DFT results

[r2SCAN] K3AuSn4 in Pmmn: cell volume per atom = 36.5 Å³/atom
[HSE06+D3] fcc Ar (remark: doubtful: two programs disagree under rVV10): mass per unit volume = 1.520 g/cc, ⟨dNN⟩ = 3.952 Å, unit-cell edge length a = 5.589 Å, average nearest-neighbor distance at the 12-coordinate Ar site = 3.952 Å [expt.: density = 1.77 g/cm³ (solid, solid), a = 5.311 Å (fcc, 40 K)]
[LDA] TiOsFeAl in F4̄3m, no. 216: cell volume per atom = 12.7 Å³/atom
[MACE-MPA-0 (machine-learned potential)] Rh4CoSi2 in R-3m: cell volume per atom = 13.7 Å³/atom
[PBEsol] Rb₂GeClBr₅ in I4mm, no. 107, (001) plane strained biaxially by +0.8%: total energy per atom referenced to zero strain = 0.184 meV per atom, average in-plane normal stress (+ tensile, − compressive) = 0.142 GPa
[PBEsol] Hf₄Fe₃Pt in Pmmm, no. 47: electronic density of states near the Fermi level (within about 0.2 eV) = 0.639 states/eV per atom, degree of spin polarisation around EF = 49.27 %, maximum local spin moment = 0.840 Bohr magnetons, MAE per atom (> 0 for easy axis) = 0.021 meV per atom, MAE per unit volume (positive for easy-axis anisotropy) = 0.210 MJ/m³, μ_orb of the most magnetic element = 0.021 Bohr magnetons
[r2SCAN+D3(BJ)] Nb₃VTe₈ in P6̄m2, no. 187: magnetic moment = 0.30 Bohr magnetons per atom
[HSE06] Y4GaScN6 in C2/m: theoretical min. direct gap = 2.305 eV
[LMBJ] YLuSi2O7 in C2, on the lattice of YLuGe2O7: theoretical min. direct gap = 6.988 eV
[r2SCAN] Ti₂FeCu in P4/mmm, no. 123: E_f = -0.12 eV/atom
[HISS] B2 RuAl in Pm3̄m, no. 221: electronic density of states near the Fermi level (within about 0.2 eV) = 0.550 states/eV per atom, average electron speed at the Fermi level = 7.211 10⁵ m/s
[r2SCAN] RhCu₂ in Cmcm, no. 63, at the lattice parameters of NiCu₂: ⟨dNN⟩ = 2.477 Å, average nearest-neighbor distance at the 12-coordinate Rh site = 2.506 Å
[r2SCAN] SrCaMg2Zn2Ge4 in C222, +1% uniaxial strain along [001]: total energy per atom referenced to zero strain = 0.392 meV per atom, uniaxial tensile stress (negative in compression) = 0.693 GPa
[r2SCAN] Y₃Si₂C₂ in I4/mmm, no. 139: bulk elastic modulus = 100 GPa
[LDA] Lu₂Ge₂O₅ in P3̄m1, no. 164: E_f = -2.39 eV/atom
[GW (G0W0 from r2SCAN)] Na₂LiSbS₄ in C2, no. 5 (remark: doubtful: the cells may differ in a second way, such as a distortion that only some of them made, so their differences needn't come from the stated change): theoretical electronic band gap = 2.88 eV
[TM] PuTl3 in Pm-3m, +4.5% biaxial strain in the (111) plane: electronic density of states near the Fermi level (within about 0.4 eV) = 1.833 states/eV per atom, maximum local spin moment = 5.516 Bohr magnetons
[PET-OMAD-S+D3(BJ) (machine-learned potential)] WSSe in P3̄m1, no. 164: energy difference ΔE with respect to the P3m1 ordered configuration = 3.212 meV per atom
[r2SCAN+D3(BJ)] ZrTaSn₂Se₈ in P2/m, no. 10: cell volume per atom = 25.7 Å³/atom
[vdW-DF2] ZrSnS₄ in P4̄m2, no. 115, -1% [001] uniaxial strain: cell volume per atom = 25.7 Å³/atom
[HSEsol] RbVBr₆ in F4̄3m, no. 216: theoretical electronic band gap = 1.31 eV
[HLE16] C₅H₅BrClN in Pca2₁, no. 29, external pressure of 1 GPa (remark: doubtful): effective mass of electrons = 5.91 m_0
[SevenNet-0 (machine-learned potential)] TiMoCo₄Ag₂ in P4̄m2, no. 115: cell volume per atom = 13.7 Å³/atom
[BEEF-vdW] Fe₃Co in Immm, no. 71, (010)-plane biaxial strain: +4.5%, cell clamped out of plane: magnetic moment = 2.42 Bohr magnetons per atom [expt.: unstrained Fe3Co (phase not stated): saturation moment per atom = 2.5 μB (approximate peak value of Fe-Co alloys near this composition)]